- rutile-type SiO2: MACE-MPA-0 (machine-learned potential) total-energy difference E − E_P1 166.5 meV atom⁻¹